Calculated properties

- amorphous InGaZnO4 of low density (5.53 g/cm³), O atom (bonded to 1 Ga and 2 Zn; 3.91 Å from the defect) at interstitial H (charge +1; as a hydroxyl; nearest metals Zn at 2.4 Å, Zn at 2.4 Å, Zn at 2.4 Å, Ga at 2.4 Å and In at 2.7 Å): r²SCAN (remark: such values missed their lab check; a learned potential made the glass) ¹⁷O quadrupolar coupling constant C_Q 5.34 MHz, quadrupolar asymmetry parameter η_Q 0.40
- amorphous 2:1:1 indium-gallium-zinc oxide, O atom (bonded to 4 In; 3.93 Å from the defect) at interstitial H (charge +1; as a hydroxyl; nearest metals In at 2.4 Å, In at 2.5 Å, Ga at 2.6 Å, In at 2.8 Å and In at 3.0 Å): r²SCAN (remark: such values missed their lab check; a learned potential made the glass; the sign means little, as η is near 1) ¹⁷O quadrupolar coupling constant C_Q 1.91 MHz, quadrupolar asymmetry parameter η_Q 0.93
- amorphous ternary oxide containing gallium and zinc in a mole ratio of 1 to 1, O atom (bonded to 2 Ga and 1 Zn; 2.93 Å from the defect) at interstitial H (charge -1; as H on metal; nearest metals Ga at 1.6 Å, Zn at 2.4 Å, Ga at 3.0 Å, Ga at 3.2 Å and Zn at 3.3 Å): HSE06 on r2SCAN geometries (remark: such values missed their lab check; a learned potential made the glass; usually not the lowest form at this charge) ¹⁷O quadrupolar coupling constant C_Q 5.15 MHz
- amorphous In-Zn oxide (In:Zn = 1:3), O atom (bonded to 3 In and 1 Zn; 3.95 Å from the defect) at an O vacancy holding one H (charge +1; as H on metal; the missing O was bonded to 3 In and 1 Zn; nearest metals Zn at 2.0 Å, In at 2.1 Å, In at 2.2 Å, In at 2.7 Å and Zn at 2.8 Å): LAK on r2SCAN geometries (remark: such values missed their lab check; a learned potential made the glass) ¹⁷O quadrupolar coupling constant C_Q -3.92 MHz
- amorphous In-Ga-Zn oxide (In:Ga:Zn = 5:1:6), O atom (neighbours Zn at 1.95 Å (which has 4 O), Zn at 2.03 Å (4 O), Zn at 2.08 Å (3 O), In at 2.21 Å (5 O); 2.55 Å from the defect) at interstitial H (charge -1; as H on metal; nearest metals Zn at 1.7 Å, Zn at 1.8 Å, Zn at 2.7 Å, Zn at 3.1 Å and Zn at 3.2 Å): LAK on r2SCAN geometries (remark: such values missed their lab check; a learned potential made the glass; usually not the lowest form at this charge) ¹⁷O quadrupolar coupling constant C_Q -2.10 MHz, quadrupolar asymmetry parameter η_Q 0.25
- amorphous 1:3:2 indium-gallium-zinc oxide, O atom (bonded to 3 Ga at 1.87 to 1.90 Å), quenched sample no. 7, free of defects: LAK on r2SCAN geometries (remark: such values missed their lab check; a learned potential made the glass) ¹⁷O quadrupolar coupling constant C_Q 5.80 MHz